Ba₂AuS₂Br in R3̄m was studied in HSE06, where its calculated band gap equals 3.5 eV. Within r²SCAN, RuCu3Al6 in P3m1 is found to have a lattice parameter along the a axis of 4.123 Å and a lattice parameter c of 10.08 Å.